Computed values

With r2SCAN, we obtain for Li(Pd) in CaPdAgZn (R3m) (site fraction 1/8) a lattice constant a of 4.444 Å, a lattice constant c of 14.60 Å, a mean distance from the doped site to its 10 nearest neighbours of 2.925 Å and a change in volume per atom of 0.365 %.

Calculations on V(F)^0 in Rb2TeO2F4 (I4/m) (36-site supercell, all Δμ = 0 relative to the elemental phases) with MS0 (remark: doubtful: it includes the strain energy of another functional's geometry) yield a formation energy of 3.64 eV.